compound  symmetry  measured  theory  formation energy [eV per atom]
pyrochroite Mn(OH)<sub>2</sub>  -  formation enthalpy = -166.8 kcal/mol, or -1.447 eV/atom (298 K)  r2SCAN+U+rVV10  -1.47
Be2MnO4  C2/m  -  r2SCAN+U  -2.49
Fe<sub>3</sub>WN<sub>4</sub>  Pmn2<sub>1</sub>  -  r2SCAN+rVV10  -0.22
Mo<sub>2</sub>Te<sub>3</sub>Se  R3m  -  r2SCAN+rVV10  -0.41
Cs2MoF6  I4/mmm  -  r2SCAN+U  -3.00
rhombohedral BiAlO3  R3c  -  optB86b-vdW  -2.27
Mn<sub>2</sub>Be<sub>3</sub>Ge  P6<sub>3</sub>/mmc  -  r²SCAN  -0.13
MgZnS2  I-42d  -  r²SCAN  -1.30
FeTiO<sub>3</sub>  C2/c  FeTiO3 (ilmenite, R-3): formation enthalpy = -2.5537 eV/atom (298.15 K)  r2SCAN+U  -2.54
MnAsO4·H2O  C2/c  -  r²SCAN  -1.47
KNa2BN2  I4/mmm  -  r²SCAN  -0.66
Rb3Cr2H9  R3m  -  r²SCAN  -0.23